First-principles data

With PBE+D4, we obtain for the neutral Va_{Se} defect (3-fold site) in Sb4Se3Te3 (P-1) (30-atom cell, chemical potentials of the pure elements) (remark: doubtful: it includes the strain energy of another functional's geometry) a formation energy of 1.70 eV.
Calculations on the neutral Li_{i} defect in 2H-SiC (36-atom host supercell, Si-rich regime) with r2SCAN (remark: doubtful: it includes the strain energy of another functional's geometry) yield a formation energy of 3.33 eV.
Calculations on a neutral Mg-on-Zn antisite (site 3 of 3) in Mg2Zn3S5 (Cm) (30-atom cell, from the pure elements) with SevenNet-0 (machine-learned potential) yield a formation energy of -1.19 eV.
Calculations on the neutral Va_{Sn} defect in SnGeSSe (R3m) (28-atom cell, chemical potentials of the pure elements) with PBEsol (remark: doubtful: it relaxed to a cell whose proportions differ from the given one's by over 8%) yield a formation energy of 0.84 eV.
With PBEsol, we obtain for a neutral Ba interstitial in Ba2TiO4 (I4/mmm) (35-atom cell, from the pure elements) (remark: doubtful) a formation energy of 5.15 eV.
With PBEsol, we obtain for the neutral Va_{K} defect (site 2 of 2) in K4NaCl5 (C2/m) (30-atom cell, chemical potentials of the pure elements) a formation energy of 5.25 eV.
Calculations on a neutral Te vacancy (next to 3 Bi) in SnBiSbTe4 (R3m) (28-atom cell, from the pure elements) with PET-MAD-S 1.6 (machine-learned potential) (remark: doubtful: it includes the strain energy of another functional's geometry) yield a formation energy of 1.51 eV.
Calculations on the neutral Al_{Ru} defect in B2 RuAl (Pm-3m) (32-atom host supercell, Ru-rich regime) with PBEsol yield a formation energy of 1.40 eV.